Q: What does r2SCAN give for Ga2AsP(001) covered by ScRu?
A: The interface energy is -0.39 J m⁻².